First-principles data

## monoclinic CoRu3Ge2Si2 (Pm, no. 6)
GGA-PBEsol results
average Ru-site bond length (10 nearest neighbors): 2.641 angstrom

## Co2PtRuSi4 (Pm)
GGA-PBEsol results
average Ru-site bond length (10 nearest neighbors): 2.597 angstrom